First-principles data

We ran r²SCAN on iron monoaluminide in Imma (+2% equibiaxial strain in (001)) and found that its longest Fe bond length in the first coordination shell is 3.197 Å and its (001) out-of-plane strain is -1.157 %.